r2SCAN+rVV10 gives an NbOI2-type monolayer of NbOCl2 (at +4% biaxial strain, uniform polarization reversal at fixed lattice, s is the path length over all atoms) (remark: not checked against measurements) an energy relative to the start at s = 0.07 Å of 9.9 meV per 8-atom cell, an energy relative to the start at s = 0.16 Å of 108.30 meV per 8-atom cell, an energy relative to the start at s = 0.24 Å of 176.40 meV per 8-atom cell, an energy relative to the start at s = 0.35 Å of 76.6 meV per 8-atom cell and an energy relative to the start at s = 0.47 Å of 18.5 meV per 8-atom cell.